Calculated properties

cubic molybdenum (Mo) (No. 229), substitutional Cu-Cl pair (both on Mo sites), supercell of 108 sites, pair 2.98 Å apart on sites 2.73 Å apart, no host atom adjacent to both
functional: RPBE on rescaled r2SCAN geometries
remark: the same calculation in r2SCAN missed its lab check on indium's pairs in Cu and Ag
E_bind (> 0 attractive, < 0 repulsive): 0.128 eV